DFT results

r2SCAN predicts that the F–C complex (F_i–C_Si) in diamond cubic Si (Fd-3m) (charge +1, C1 but nearly Cs symmetry, atom: the defect's F, with 2 Si as neighbours) has a single-atom (Einstein) wavenumber (stiffest axis, with all other atoms held) of 524 cm-1, a single-atom (Einstein) wavenumber (middle axis, with all other atoms held) of 182 cm-1 and a single-atom (Einstein) wavenumber (softest axis, with all other atoms held) of 143 cm-1.
RPBE at r²SCAN's lattice gives a F interstitial adjacent to vanadium substituting for Si in 4H-CSi (4H polytype, charge +1, Cs symmetry, atom: the defect's F, with 1 C and 1 V as neighbours) (remark: further local modes may be missing) a single-atom (Einstein) wavenumber (stiffest axis, with all other atoms held) of 732 cm-1.
HSE06 at r²SCAN's lattice predicts that N substituting for O (N_O) in HfO4Si (I41/amd) (charge 0, Cs symmetry, atom: the defect's N, with 1 Si and 2 Hf as neighbours) has a single-atom (Einstein) wavenumber (stiffest axis, with all other atoms held) of 892 cm-1.
r2SCAN predicts that the F–F complex (F_O–F_O) in quartz (O2Si) (P3221) (charge 0, C1 symmetry, atom: the defect's F with the shorter distance to its nearest Si, with 1 Si as neighbours) (remark: the structure may be metastable in r2SCAN) has a single-atom (Einstein) wavenumber (stiffest axis, with all other atoms held) of 748 cm-1, a single-atom (Einstein) wavenumber (middle axis, with all other atoms held) of 281 cm-1 and a single-atom (Einstein) wavenumber (softest axis, with all other atoms held) of 216 cm-1.
r2SCAN gives Ba on Hf's site next to N on O's site in monoclinic HfO2 (P21/c) (charge +3, at a 3-fold site of O, C1 symmetry, atom: the defect's N, with 2 O, 2 Hf and 1 Ba as neighbours) a single-atom (Einstein) wavenumber (stiffest axis, with all other atoms held) of 1102 cm-1, a single-atom (Einstein) wavenumber (middle axis, with all other atoms held) of 935 cm-1 and a single-atom (Einstein) wavenumber (softest axis, with all other atoms held) of 437 cm-1.
RPBE at r²SCAN's lattice predicts that the C–C complex (C_N–C_N) in sinoite (N2OSi2) (charge 0, C1 symmetry, atom: one of the defect's two C, with 3 Si as neighbours) has a single-atom (Einstein) wavenumber (stiffest axis, with all other atoms held) of 895 cm-1.
r2SCAN gives Hf on Si's site next to P on Si's site in beta-Si3N4 (P63/m) (charge -3, C1 symmetry, atom: the defect's P, with 2 N as neighbours) (remark: further local modes may be missing) a single-atom (Einstein) wavenumber (stiffest axis, with all other atoms held) of 413 cm-1, a single-atom (Einstein) wavenumber (middle axis, with all other atoms held) of 360 cm-1 and a single-atom (Einstein) wavenumber (softest axis, with all other atoms held) of 279 cm-1.